First-principles data

According to ωB97M-V/SMD//B3LYP-D4, the aqueous cleavage of the Si-C bond of SiF3-CF3 (a cluster model of a low-k film, as made or after a plasma) by F⁻ (3 further explicit waters, etchant at 1 mol/L, associative path) (remark: this method missed its lab check; no saddle was found, so a constrained structure stands in for it) has a G(TS1) − G(separated reactants) for Si–F formation at 25 °C of 31.1 kJ/mol.

According to HSE06 (partly with r2SCAN force constants) + T-matrix, the point defect Zn_i in alpha-GaN (neutral) (remark: not checked against measurements) has a ν_res, lowest resonant scattering frequency of phonons, sharp or broad, from phase shifts of 3.0 THz.

At the DD-PBE0 on HSE06 geometries level, a nearest-neighbor Cu_i–Mg_Hf pair in m-HfO2 (charge +2, spin 1/2, about C1 symmetry, nucleus: Hf with 7 O at 2.03 to 2.26 Å, 2.12 Å from the atom with the most spin) (remark: hardly checked against measurements for such a metal; the isotropic part lacks core polarization) shows an isotropic component of the ¹⁷⁷Hf hyperfine tensor of -20.2 MHz and a dipolar ¹⁷⁷Hf hyperfine coupling constant T (A∥ = a_iso + 2T) of -0.63 MHz.

At the HSE06 hybrid DFT level, a nearest-neighbor Sc_Si–P_C pair in 4H-SiC [#186] (4H polytype, charge +1, spin 1/2, on the quasi-cubic site of C and the quasi-cubic site of Si, about Cs symmetry, nucleus: Sc with 4 C at 2.07 to 2.37 Å and 1 P at 2.43 Å, part of the defect, 2.14 Å from the atom with the most spin) (remark: transition-metal guests' couplings missed their lab check) shows a ⁴⁵Sc isotropic hfc constant of 46.4 MHz and an axial ⁴⁵Sc HFC parameter b (A∥ = A_iso + 2b) of 32.4 MHz.

At the ωB97M-V/C-PCM//B3LYP-D4 level, the H3PO4-assisted hydrolysis of the Si–H bond in Si(OH)3-H in aqueous solution (3 further explicit waters, etchant at 1 mol/L, associative path) (remark: this method missed its lab check; in ωB97M-V/SMD it lies below a neighboring minimum, so is no barrier from that side) shows a G(TS1) − G(separated reactants) for Si–O formation at 25 °C of 55.9 kJ/mol.

According to binary-encounter-Bethe (BEB) theory on Hartree-Fock orbitals with an ωB97M-V threshold, gaseous Nb(NtBu)Cl (name: (tert-butylimido)chloroniobium) (remark: not checked against measurements) has a total electron ionization cross section at 8 eV of 0.135 Å² and a total electron ionization cross section at 10 eV of 0.683 Å².

According to r2SCAN+rVV10, the band of the symmetric C-H stretch of CH3 bonded to Si (3 modes per cell) at the reacting site after the step SiMe3(NMe2) → SiMe3* + NMe2* on clean monoclinic ZrO2(-111) surface (1.3 nm² cell) (remark: the product may have lower forms) has a mean length of the bonds involved in the stretch of 1.095 angstrom and a longitudinal Cartesian force constant between the bonded atoms of 29.8 eV/Å².

According to HSE06 hybrid DFT, a Ga vacancy near the interface of Al2SiO5 on GaN(0001) (6.1 Å into the GaN from interface 1, the Ga face, (0001), of GaN against Al2SiO5, at a site bonded to 4 N) (remark: one site in one model; this method missed its lab check) has a Fermi contact coupling of 14N at the atom carrying the most spin, charge state -1 of 18.9 MHz.

At the ωB97M-V/SMD//B3LYP-D4 with no outer waters and a literature proton hydration energy level, the equilibrium [Ru(C2H7NO)(H2O)4]²⁺ + H2O ⇌ [Ru(C2H7NO)(OH)(H2O)4]⁺ + H⁺ in aqueous solution (ligand, in any protonation state: ethanolamine) (remark: this method missed its lab check; the method's mean absolute error on like measurements is 4.1 log units) shows a pKa (25 °C) of 10.7 and a standard Gibbs free energy change for the reaction at 25 °C of 61.2 kJ/mol.

According to B2GP-PLYP-D3(BJ)//ωB97X-D3(BJ), the gas-phase dissociative ionization e⁻ + LaH(iPr)2 → LaH(iPr) + iPr⁺ + 2 e⁻ (remark: not checked against measurements) has a thermodynamic threshold (T = 0 K) of 9.85 eV.

At the r2SCAN ΔSCF level, an In atom (with a share of the trapped electrons; neighbours O at 2.11, 2.25, 2.31 and 2.43 Å; nearest metal In at 2.78 Å; 1.88 Å from the defect) at an O vacancy (charge 0; the missing O was bonded to 3 In; nearest metals In at 1.9 Å, In at 2.0 Å, In at 2.5 Å, Zn at 3.0 Å and Zn at 3.1 Å) in amorphous In-Zn mixed oxide with a molar In-to-Zn ratio of 2:1 (remark: not checked against measurements; a learned potential made the glass) shows an indium 3d core-level binding energy minus its mean value in the film without defects of 0.00 eV.

At the r2SCAN meta-GGA level, an In atom (bonded to 5 O; to 6 O without the defect; 3.79 Å from the defect) at an O vacancy holding one H (charge -1; as H on metal; the missing O was bonded to 4 In; nearest metals In at 1.9 Å, In at 2.1 Å, In at 2.4 Å, In at 2.9 Å and Ga at 3.5 Å) in amorphous In-Ga-Zn-O (In:Ga:Zn = 3:2:1) (remark: such values missed their lab check, which had only other elements; a learned potential made the glass; it may ionize in a larger cell; metals trap two of the electrons, and in HSE06 such forms are almost never as stable as charge +1) shows a QCC C_Q for In-115 of 304 MHz and an asymmetry parameter η of the electric field gradient tensor of 0.21.

According to HSE06 hybrid DFT, N on O's site next to a vacancy of O in HfSiO4 [I41/amd] (in its lowest form at each charge) (remark: its two charges lie on unlike sites or axes; not checked against measurements) has an ε(+1/-1) − Ev of 3.78 eV, a shift per unit pressure of the (+1/-1) defect level measured from the valence band edge, ET − EV of -10 meV/GPa and a shift per unit pressure of the (+1/-1) trap depth measured from the conduction band edge, EC − ET of 34 meV/GPa.

According to r2SCAN+rVV10, the etch step (*O)SiF2(CH3) + H2O(g) → *OH + SiF2(CH3)(OH)(g) (H2O breaking the last Si-O back bond) on α-cristobalite SiO2(101) with 4.9 single silanols per nm² (1.63 nm² cell) has an interatomic distance between the newly bonded O and H atoms in the product of 0.97 angstrom.

At the r2SCAN + T-matrix and Boltzmann transport level, interstitial Al in zinc-blende BP [F-43m] (charge +2, 1 unpaired electron, no free-carrier scattering, 1e20 defects/cm³) (remark: this method missed its lab check on dopants that give free carriers; leaves out scattering by the defect's spin or reorientation; the force constants are rough; sensitive to a small gap between the defect's levels) shows a lattice thermal conductivity κL at 200 K of 371 W m-1 K-1, a lattice thermal conductivity κL at 400 K of 165 W m-1 K-1 and a lattice thermal conductivity κL at 600 K of 115 W m-1 K-1.

At the RPBE ΔSCF on r2SCAN+rVV10 geometries level, an O atom (bonded to C and Hf, and to Ru of the surface; one of 3 alike) of intact adsorbed Hf(OiPr)4 on clean Ru(0001) (coverage 0.63 per nm²) (remark: not checked against measurements) shows a core-level O 1s binding-energy shift (relative to O bonded to C and Hf in gaseous Hf(OiPr)4, after adding the adsorbate-free surface's work function) of -0.48 eV.

At the r2SCAN meta-GGA level, the point defect O_Sb in GaSb-I (net spin 1 μB at charge 0 and 0 μB at charge -1, in a metastable form at charge -1) (remark: one charge is never the lowest (negative U); such barriers missed their lab check, and real ones can be far lower) shows a classical e⁻ capture barrier (CCD curve crossing, q_initial = 0) of 0.02 eV, a Marcus barrier for electron capture in charge state 0 of 0.02 eV and a non-radiative hole-capture barrier by Marcus theory, starting from charge state -1 of 0.02 eV.

According to r2SCAN meta-GGA, a free-standing 0.78 nm diameter [001] nanowire of TiSi2 [Cmcm] (12 atoms per repeat, as Ti4Si8, 300 K, current along the wire) (remark: not checked against measurements; magnetic here, unlike the bulk, perhaps spuriously) has a ballistic conductance at -0.2 eV relative to the Fermi level of 3.23 G₀, a ballistic conductance at -0.1 eV relative to the Fermi level of 3.07 G₀, a ballistic conductance at +0.1 eV relative to the Fermi level of 2.07 G₀ and a ballistic conductance at +0.2 eV relative to the Fermi level of 1.68 G₀.

At the r2SCAN meta-GGA level, an added Zr atom in a-Ru80P20 (relaxed from the largest voids, mean over sites) (remark: a learned potential made the glass) shows a Zr Bader charge in the transition state for the lowest-barrier migration hop of 1.62 e, a volume of the Bader basin of Zr at the easiest hop's saddle of 12.5 Å³, a Zr magnetic moment at the saddle point of the easiest hop of 0 μ_B and a nearest-neighbour distance of Zr at the saddle point of the lowest-barrier hop of 2.52 angstrom.

At the r2SCAN+rVV10 level, the band of the C-O stretch of O bonded to C and two Mo (the highest in wavenumber of 3 such; one mode per cell) at the reacting site after the step Ru(dmbd)(CO)3 → Ru(dmbd)(CO)2* + CO* (dmbd = 2,3-dimethylbutadiene) on bare Mo(110) (1.1 nm² cell) (remark: not checked against measurements; the product may have lower forms) shows an infrared intensity I⊥ (per cell, field perpendicular to the surface plane) of 13 km/mol.

At the LDA + Kubo-Greenwood on PBEsol geometries level, amorphous Ta72Si18C10 (melt-quenched, atoms at rest) (remark: the same calculation in r2SCAN missed its lab check on glasses; a learned potential made the glass) shows a residual dc resistivity of 168 μΩ·cm.

At the HSE06 on r2SCAN+rVV10 geometries level, a free-standing (11-20) film of 8 cation layers cut from hexagonal (P-3m1) La2O3 (indexed on a 3.9 × 3.9 × 6.1 Å cell, with 2 H2O taken up on each face per 41 Å² cell) (remark: this method missed its lab check; sensitive to the arrangement of H; the k-mesh can miss a band edge) shows an average bulk-referenced IP of the two surfaces of 5.50 eV.

At the r2SCAN ΔSCF level, the point defect Ta_Si in β-Si3N4 [#176] (charge -1, atom: N with 2 Si at 1.66 to 1.69 Å and 1 Ta at 1.95 Å, 1.9 Å from the defect) (remark: such values missed their lab check; the ground state's spin is unsure) shows a N 1s core-level shift relative to the same site in the perfect crystal of -1.62 eV, a N 1s core-level shift with respect to the site-averaged pristine bulk value of -1.52 eV, a N 1s BE shift due to initial-state effects, relative to the same lattice site in the pristine bulk of -1.28 eV and a core-hole screening component of the nitrogen 1s XPS chemical shift vs. the same crystallographic site in the defect-free crystal of -0.34 eV.

According to RPBE//r2SCAN+rVV10, the reaction Cl* + H* → HCl(g) (recombinative desorption) at the two atoms of one dimer (Ga-Cl and P-H) on GaP(001) in its 2×4 mixed-dimer structure, otherwise bare (2.36 nm² cell) (remark: r2SCAN+rVV10 missed its lab check on barriers; no saddle was found) has an activation energy of 1.24 eV.

At the r2SCAN-D4//ωB97X-D3(BJ) level, the gas-phase dissociative ionization e⁻ + Si(NMe2)2 → Si(NMe2) + NMe2⁺ (rearranged) + 2 e⁻ (remark: not checked against measurements) shows a thermodynamic threshold (T = 0 K) of 9.25 eV.

According to r2SCAN meta-GGA, hexagonal TaN [#189] (ε-phase structure, in tension along [0001], other stresses relaxed) (remark: past the first instability in r2SCAN) has a min. phonon freq. (20% tensile strain, small-supercell q-points, excl. Γ acoustic modes, imaginary if < 0) of -4.59 THz, a min. phonon freq. (22.5% tensile strain, small-supercell q-points, excl. Γ acoustic modes, imaginary if < 0) of -7.20 THz, a min. phonon freq. (25% tensile strain, small-supercell q-points, excl. Γ acoustic modes, imaginary if < 0) of -9.19 THz and a min. phonon freq. (27.5% tensile strain, small-supercell q-points, excl. Γ acoustic modes, imaginary if < 0) of -10.85 THz.

At the PBEsol on rescaled r2SCAN geometries level, an excess fluorine atom in a-Ti35Si22N43 (in one cell, at the most stable site, with nearby atoms Si 1.70, Ti 2.28, Ti 2.61, Ti 2.67 Å away, without zero-point energy) (remark: not checked against measurements; a site's energy may be too low, if the glass itself settled; a most stable site has a host atom moved to another place, and a lower one may have been missed; a learned potential made the glass) shows a solution energy E_sol at the lowest-energy site (per atom, referenced to F2 gas) of -4.54 eV.

According to RPBE + harmonic transition-state theory on rescaled r2SCAN geometries and vibrations, F_i migration in orthorhombic MoN [#62] (in the fastest direction, along [010], under 1 bar of F2, as if the solution stayed dilute and no compound formed) (remark: not checked against measurements; the defect's cell may have distorted, which slightly raises its energy; the small cell strains the saddle, raising its energy) has a common logarithm of the permeability coefficient in atoms per metre per second at 100 °C of -33.4, a common logarithm of the permeability coefficient in atoms per metre per second at 400 °C of -10.7 and a common logarithm of the permeability coefficient in atoms per metre per second at 800 °C of -0.2.

According to r2SCAN meta-GGA, a Si-site vacancy close to the interface of a HfO2/SiO2 bilayer on Si(110) (2.7 Å into the Si from interface 4, the lower (110) face of Si against SiO2, at a site bonded to 4 Si, Fermi level at the VBM of Si, against Si) (remark: one site in one model; a nearby site is lower; a lower state of another sort isn't counted; not checked against measurements) has a formation energy for a defect charge of 0 of 3.08 eV.

According to r2SCAN molecular dynamics, a recoiling Se atom in WSe2 (2H polytype, bonded to 3 W, 150-atom cell at 0 K, at r2SCAN+rVV10's lattice, kicked along [-1 0.24 0.76 0.03], 38° from pointing at a bonded neighbour, on a line that passes 1.0 Å from the Se atom 3.1 Å ahead, one trajectory after a recoil of 27.1 eV) has a primary knock-on atom (PKA) kinetic energy Ek at a simulation time of 697.46 fs of 0.28 eV and a primary knock-on atom (PKA) kinetic energy Ek at a simulation time of 1042.46 fs of 0.01 eV.

According to RPBE on rescaled r2SCAN geometries, a free-standing 1.65 nm diameter [100] nanowire of NbAs [I41md] (42 atoms per repeat, as Nb21As21, 300 K, current along the wire) (remark: not checked against measurements; partly reconstructed from the ideal cut; its moments gain little, and may vanish with more k-points) has a G_ball of 7.02 G₀, a ballistic conductance normalised to cross-sectional area of 0.250 ×10¹⁵ S/m², a ballistic conductance per area normalized to the bulk value of 4.67, a fraction of bulk conductivity at the same constant scattering time of 1.58 and a majority-spin fraction of the ballistic conductance of 52 %.

At the HSE06 hybrid DFT level, Ga on Sn's site next to a vacancy of O in rutile SnO2 [P42/mnm] (charge +2, spin 1/2, about Cs symmetry, nucleus: O with 1 Ga at 2.19 Å and 2 Sn at 2.20 to 2.21 Å, with the most spin) shows a ¹⁷O A-tensor eigenvalue of smallest magnitude of 78.6 MHz, a principal component of A(¹⁷O) with the second-largest magnitude of 79.1 MHz, a ¹⁷O principal hyperfine coupling constant (largest in magnitude) of -318 MHz and a core-polarization contribution to the ¹⁷O isotropic hyperfine coupling constant of 115 MHz.